First-principles data

| crystal | symmetry | case | method | remark | ⁶⁹Ga nuclear quadrupole coupling eQV_zz/h [MHz] | Voronoi spin population of the atom [electrons] |
|---|---|---|---|---|---|---|
| wurtzite gallium mononitride | #186 | nearest-neighbor F_i–In_Ga pair, charge 0, spin 1/2, about C1 symmetry, nucleus: Ga with 4 N at 1.93 to 1.95 Å, 4.54 Å from the atom with the most spin | DD-PBE0 on HSE06 geometries | this charge is never the stable one | 3.91 | 0.005 |